DFT results

Calculations on a (110) slab of L10 TiGa (space group P4/mmm) (15.7 Å thick film) with revPBE yield a work function of 3.7 eV.